Calculated properties

indium gallium oxide (amorphous, 1 In per 2 Ga), O atom (bonded to 3 Ga; 3.78 Å from the defect) at interstitial H (charge -1; as a hydroxyl; nearest metals Ga at 2.4 Å, In at 2.8 Å, Ga at 2.9 Å, Ga at 3.1 Å and Ga at 3.4 Å) by LAK on r²SCAN geometries (remark: such values missed their lab check; a learned potential made the glass; metals trap two of the electrons, and in HSE06 such forms are almost never as stable as charge +1) -> ¹⁷O quadrupole coupling constant (C_Q) 5.02 MHz
indium gallium oxide (amorphous, 1 In per 5 Ga), O atom (bonded to 2 In and 2 Ga; 3.71 Å from the defect) at interstitial H (charge -1; as H on metal; nearest metals Ga at 1.5 Å, In at 2.2 Å, Ga at 2.7 Å, Ga at 3.1 Å and Ga at 3.2 Å) by LAK on r²SCAN geometries (remark: such values missed their lab check; a learned potential made the glass; usually not the lowest form at this charge) -> ¹⁷O quadrupole coupling constant (C_Q) -1.74 MHz
gallium zinc oxide (amorphous, 2 Ga per 1 Zn), O atom (bonded to 3 Ga; 3.11 Å from the defect) at an O vacancy holding two H (charge +2; as one H on metal and a hydroxyl; the missing O was bonded to 2 Ga and 2 Zn; nearest metals Ga at 1.7 Å, Ga at 2.3 Å, Zn at 2.4 Å, Zn at 2.5 Å and Ga at 3.5 Å) by HSE06 on r²SCAN geometries (remark: such values missed their lab check; a learned potential made the glass; the sign means little, as η is near 1) -> ¹⁷O quadrupole coupling constant (C_Q) 4.06 MHz
amorphous InGaZnO_x (In/Ga/Zn molar ratio 3/1/1), O atom (bonded to 1 Ga and 2 Zn at 1.81 to 1.94 Å), defect-free quenched configuration #5 by LAK on r²SCAN geometries (remark: such values missed their lab check; a learned potential made the glass) -> ¹⁷O quadrupole coupling constant (C_Q) 4.41 MHz